Simulation summary

DD-PBE0 on r²SCAN geometries run on single Mg atom inserted into an amorphous SiCN:H network with 39 at.% H, charge 0, mean over cells (remark: not checked against measurements; the glass is a bond-switching model; a lower path may be missing) finished: effective migration barrier over 10 Å, measured from the lowest site = 2.83 eV